Computed values

Calculations on the reaction imidazole → C3H3N2* + H* (by C-H scission, with the H going to the surface's N) on TiN (100), bare (1.16 nm² surface unit cell) with RPBE//r2SCAN+rVV10 (remark: r2SCAN+rVV10 missed its lab check on barriers; its electronic state is in doubt) yield an activation barrier relative to the adsorbed state of 1.27 eV and an energy of the transition state with respect to the separated reactants of 1.00 eV. With ωB97M-V//r2SCAN+rVV10, we obtain for the reaction O-H* + Mo(cht)(CO)3 → O-Mo(CO)3(cht·H)* (Mo(cht)(CO)3 = tricarbonyl(cycloheptatriene)molybdenum) on amorphous SiO2 with 4.1 OH per nm² (1.45 nm² cell) (remark: r2SCAN+rVV10 missed its lab check on barriers; a lower path may exist; one patch of a glass that a learned potential made; the slab has a lower form) an activation barrier relative to the adsorbed state of 1.19 eV and an energy of the transition state with respect to the separated reactants of 0.03 eV. With HSE06-D3(BJ)//r2SCAN+rVV10 with a ωB97M-V cluster correction, we obtain for the etch step (*Ge)2(*GeH)Ge(OH) + HCl(g) → (*Ge)2(*GeH)GeCl + H2O(g) (HCl replacing OH) on germanium (100)-(2×1) surface whose dimers each carry one OH and one H, with OH always on the same side of the row (at the Ge that starts bonded to O at 1.80, Ge at 2.44, Ge at 2.45 and Ge at 2.52 Å, whose 1.80 Å bond breaks, 1.28 nm² cell) (remark: r2SCAN+rVV10 missed its lab check on barriers; a higher saddle may lie on the way; the saddle covers only a later part of the step) an energy barrier measured from the path's initial state of 0.11 eV, an energy of the transition state with respect to the infinitely separated reactants of -0.50 eV and an overall energy barrier (largest increase from any state to a subsequent one, including desorption) of 0.58 eV. With RPBE//r2SCAN+rVV10, we obtain for the reaction H* + H* → H2(g) (recombinative desorption) at the two atoms of one dimer (Si-H and Si-H) on otherwise clean 2×1-reconstructed Si(001) under an in-plane strain of −3.0% (surface cell area 2.22 nm²) (remark: r2SCAN+rVV10 missed its lab check on barriers) an activation barrier of 2.29 eV and a reverse barrier from the adsorbed products of 0.68 eV. Calculations on the etch step (*N)2SnF2 + H2O(g) → (*N)SnF2(OH) + *NH (H2O breaking the Sn-N back bond; once the site has reacted with 1 HF; Sn in place of the reacting Si atom; the site also has a dative bond to *NH2) on (0001) surface of β-Si3N4 terminated by NH2 (6.0 nm⁻²) and NH (6.0 nm⁻²) (1.50 nm² supercell) with HSE06-D3(BJ)//r2SCAN+rVV10 (remark: r2SCAN+rVV10 missed its lab check on barriers; a higher saddle may lie on the way) yield an Ea (from the adsorbed state) of 1.29 eV, an energy of the transition state with respect to the infinitely separated reactants of 0.69 eV and a backward activation energy Ea,b of 0.98 eV. Calculations on the reaction Ge2H5* → GeH* + GeH4(g) (elimination from an adsorbed fragment; the group's GeH3 leaves with one of its own H atoms) at the two atoms of one dimer (Ge-Ge2H5 and Ge-H) on otherwise H-covered Si(001)-2×1 (2.36 nm² cell) with ωB97M-V//r2SCAN+rVV10 with a CCSD(T) cluster correction (remark: not checked against measurements; the saddle covers only part of the step) yield an activation barrier from the start of the path of 1.64 eV, an Ea,rev (from an intermediate) of 0.22 eV and an overall energy barrier including desorption (largest rise from any state to a later one) of 1.74 eV. With optB88-vdW//r2SCAN+rVV10, we obtain for the reaction O-H* + HBpin → O-B(pin)* + H2 (HBpin = pinacolborane) on amorphous Al2O3 with 7.2 OH per nm² (1.11 nm² cell) (remark: r2SCAN+rVV10 missed its lab check on barriers; a higher saddle may lie on the way; includes a surface proton's move; one patch of a glass that a learned potential made; other bonds change too; the slab has a lower form) an activation barrier relative to the adsorbed state of 0.82 eV. With RPBE//r2SCAN+rVV10, we obtain for the reaction Mo(C6H6)2 → C12H11Mo* + H* (by C-H scission) on bare Pt(111) (1.07 nm² cell) (remark: r2SCAN+rVV10 missed its lab check on barriers; crowded by its periodic images; its electronic state is in doubt; the adsorbed molecule has a nearly broken bond) an activation barrier relative to the adsorbed state of 1.23 eV. Calculations on the reaction BuPO3H2 → C4H10O3P* + H* (by C-H scission; BuPO3H2 = butylphosphonic acid) on clean tungsten (110) surface (1.13 nm² surface unit cell) with RPBE//r2SCAN+rVV10 (remark: r2SCAN+rVV10 missed its lab check on barriers) yield an activation barrier relative to the adsorbed state of 1.27 eV and an energy of the transition state with respect to the separated reactants of 0.77 eV. Calculations on the etch step *Ni + *Cl → NiCl(g) (the Ni is an adatom, and takes Cl from the terrace) on Cl-covered NiAl(110) (1.1 Cl/nm² on the terrace) (surface unit cell of 0.92 nm²) with rev-vdW-DF2//r2SCAN+rVV10 (remark: not checked against measurements; another form of the site takes a further ligand with no barrier) yield an activation barrier of 0.01 eV and a reverse barrier from the adsorbed products of 0.46 eV. With RPBE//r2SCAN+rVV10, we obtain for the etch step *GaCl + *N + HF(g) + H2O(g) → *GaCl-F + *N-H + H2O(g) (HF splitting its H-F bond over GaCl and N, with H2O as the proton's relay) on GaN(0001), with three Cl for every four top Ga atoms (one N at the site coordinated before the step to Ga at 1.93, 1.94, 1.95 and 1.98 Å, 1.05 nm² simulation cell) (remark: not checked against measurements; a higher saddle may lie on the way; other bonds change too; the polar slab has an unscreened field; the saddle covers only a later part of the step) an Ea from the adsorbed state of 2.06 eV, an ETS − E_separated reactants of 2.25 eV and an overall barrier including desorption (largest rise from any state to a later one) of 2.25 eV. With r2SCAN on r2SCAN+rVV10 geometries, we obtain for the reaction Hf-O + H2 → Hf-H + H-O of one molecule with one Hf-O bond in amorphous HfO2 (at one 2 Å bond picked as typical, with the attacked Hf bonded to 5 O, and the leaving O to 4 Hf at angles of 102°, 108° and 123° to the bond) (remark: barely checked against measurements; a learned potential made the glass; other bonds change too; probably about 0.2 eV too low, to judge by coupled cluster on molecules; the search is unsure in glasses with a metal; includes the molecule's move from another atom, where it may react more easily; the attacked bond doesn't fully break; a higher saddle may lie on the way) a reaction barrier measured from the molecule's most stable state beside the bond of 0.74 eV.